Simulation summary

Formula & Theory & Remark & Electron injection barrier [eV] & Hole injection barrier [eV] \\
\hline
HfN(100) (Fm$\bar{3}$m)/FeSi(100) (P2$_1$3) stack & r2SCAN+rVV10 with HSE06 band edges & this method failed a lab check: a barrier's change between two metals on one substrate & 0.79 & 0.67 \\
HfGe$_2$ on top of β-Ga$_2$O$_3$(100) & r2SCAN with HSE06 band edges & this method failed its lab check & 0.14 & 4.05 \\
C$_{49}$-TiSi$_2$ on top of Si(111), with Sn segregated at the interface & r2SCAN with HSE06 band edges & this method failed its lab check & 0.46 & 0.66 \\
LaPt$_5$ on top of 3C-SiC(001) & r2SCAN with HSE06 band edges & this method failed its lab check & 0.66 & 1.57 \\